First-principles data

Compound & Space group & Method & Result \\
\hline
Li$_3$BP$_2$O$_8$ & P$\bar{1}$ & r²SCAN & electron mass (at 17° from the normal to the ab plane) 0.57 m_e; electron mass (at 18° from b) 0.63 m_e; electron mass (at 24° from a) 0.68 m_e \\
K6PdAs2 & R-3m & r2SCAN+rVV10 & electron mass (in the ab plane) 0.36 m_e; electron mass (along c) 0.15 m_e \\
MnLi$_2$SiS$_4$ & Pna2$_1$ & r²SCAN & electron mass (along a) 1.1 m_e; electron mass (along b) 2.2 m_e; electron mass (along c) 5.6 m_e \\
GeAs2O4 & P21/c & r²SCAN & electron mass (at 7° from c) 0.73 m_e; electron mass (at 7° from the normal to the bc plane) 1.4 m_e; electron mass (along b) 2.1 m_e \\
NbMnLaCaO$_6$ & Pc & r2SCAN+U & electron mass (along b) 3.8 m_e; electron mass (at 15° from c) 4.3 m_e; electron mass (at 15° from the normal to the bc plane) 6.8 m_e \\
Sr$_3$Ca$_2$P$_3$O$_{12}$F & P1 & r²SCAN & electron mass (at 8° from b) 0.53 m_e; electron mass (across that direction) 0.52 m_e \\
MnN & P$\bar{1}$ & r²SCAN & electron mass (at 5° from a) 0.29 m_e; electron mass (at 18° from the normal to the ab plane) 1.5 m_e; electron mass (at 22° from the normal to the ac plane) 3.7 m_e \\
CaN$_2$H$_6$Br$_2$ & C2/m & r2SCAN+rVV10 & electron mass (at 29° from [10−1]) 0.38 m_e; electron mass (at 12° from [101]) 0.43 m_e; electron mass (along b) 0.46 m_e \\
CrCaSi$_2$O$_6$ & C2/c & r2SCAN+U & electron mass (at 3° from the normal to the bc plane) 2.7 m_e; electron mass (along b) 7.1 m_e; electron mass (at 3° from c) 7.9 m_e \\
MoTaSr$_2$O$_6$ & P2$_1$/c & r2SCAN+U & electron mass (along b) 0.47 m_e; electron mass (along a) 0.53 m_e \\
HgCaF$_5$ & C2/c & r²SCAN & electron mass (along b) 6.3 m_e; electron mass (along c) 10 m_e; electron mass (normal to the bc plane) 11 m_e \\
Ti$_2$Pr$_6$O$_6$S$_7$ & P2$_1$/m & r²SCAN & electron mass (along b) 0.59 m_e; electron mass (at 2° from the normal to the bc plane) 1.3 m_e; electron mass (at 2° from c) 1.9 m_e \\
Zn$_2$K$_3$CsH$_8$ & P$\bar{3}$m1 & r²SCAN & electron mass (in the ab plane) 0.80 m_e; electron mass (along c) 1.1 m_e \\
Cs2AuHI6 & I4/mmm & r2SCAN+rVV10 & electron mass (in the ab plane) 0.50 m_e \\
Cs2Dy2HfS6 & C2/m & r2SCAN+rVV10 & electron mass (along b) 0.36 m_e; electron mass (at 16° from [101]) 0.77 m_e; electron mass (at 2° from [10−1]) 1.7 m_e \\
Ga$_3$AsS$_3$ & Cm & r²SCAN & electron mass (along b) 0.16 m_e; electron mass (along c) 0.17 m_e; electron mass (normal to the bc plane) 0.39 m_e \\
Sr$_3$P$_2$ & P$\bar{3}$m1 & r2SCAN+rVV10 & electron mass (in the ab plane) 0.53 m_e; electron mass (along c) 0.47 m_e \\
NpScPmO$_6$ & P$\bar{3}$1c & r²SCAN & electron mass (in the ab plane) 17 m_e; electron mass (along c) 29 m_e \\
Pr$_3$B$_2$O$_6$Cl$_3$ & P6$_3$/m & r²SCAN & electron mass (in the ab plane) 9.0 m_e; electron mass (along c) 2.8 m_e \\
C$_{14}$H$_{17}$N$_5$ & P$\bar{1}$ & r2SCAN+rVV10 & electron mass (at 18° from b) 1.3 m_e; electron mass (at 21° from a) 2.0 m_e; electron mass (at 13° from the normal to the ab plane) 6.2 m_e \\
Na$_2$SbF$_6$ & P4$_2$/mnm & r²SCAN & electron mass (in the ab plane) 5.2 m_e; electron mass (along c) 4.7 m_e \\
C$_{14}$H$_{20}$O$_3$S & C2 & r2SCAN+rVV10 & electron mass (at 6° from the normal to the ab plane) 3.1 m_e; electron mass (at 6° from a) 15 m_e \\
Fe$_2$LiCsI$_8$ & P$\bar{3}$ & r2SCAN+U+rVV10 & electron mass (in the ab plane) 8.7 m_e; electron mass (along c) 30 m_e \\
In$_2$MgTe$_2$Se$_2$ & C2 & r2SCAN+rVV10 & electron mass (at 7° from a) 0.17 m_e; electron mass (at 7° from the normal to the ab plane) 0.21 m_e; electron mass (along b) 0.22 m_e \\
X1-Lu$_2$SiO$_5$ & - & r²SCAN & electron mass (at 6° from the normal to the ab plane) 0.44 m_e; electron mass (at 6° from a) 0.50 m_e; electron mass (along b) 0.54 m_e \\
PdCuCl$_4$ & P$\bar{1}$ & r2SCAN+rVV10 & electron mass (at 13° from [111]) 1.6 m_e; electron mass (at 9° from [11−1]) 9.9 m_e; electron mass (at 28° from the normal to the bc plane) 49 m_e \\
C$_{22}$H$_{18}$CdN$_8$O$_8$ & P$\bar{1}$ & r2SCAN+rVV10 & electron mass (at 2° from [110]) 6.2 m_e; electron mass (at 12° from [1−10]) 8.4 m_e; electron mass (at 10° from c) 27 m_e \\
NiSeO$_4$ & Cmcm & r2SCAN+U & electron mass (along a) 0.37 m_e; electron mass (along b) 0.55 m_e; electron mass (along c) 0.55 m_e \\
RbCdNpTe3 & P21/m & r2SCAN+rVV10 & electron mass (along b) 0.19 m_e; electron mass (along a) 1.0 m_e; electron mass (normal to the ab plane) 5.2 m_e \\
RbCuS & Pnma & r2SCAN+rVV10 & electron mass (along b) 0.27 m_e; electron mass (along c) 1.0 m_e; electron mass (along a) 1.6 m_e \\
ScBeLa$_3$S$_7$ & P6$_3$ & r²SCAN & electron mass (along c) 0.41 m_e \\
Ra2UF8 & C2/m & r2SCAN+U & electron mass (along b) 19 m_e \\